formula; space group; method; result
FeNi₇Rh₂; #2; DFT-r2SCAN; "nearest neighbours (Ni–Ni) 2.46 Å; nearest neighbours (Ni–Rh) 2.50 Å; nearest neighbours (Fe–Ni) 2.51 Å"
Sc₈PtGa₂; #12; DFT-r2SCAN; "nearest neighbours (Sc–Pt) 2.73 Å; nearest neighbours (Sc–Ga) 2.80 Å"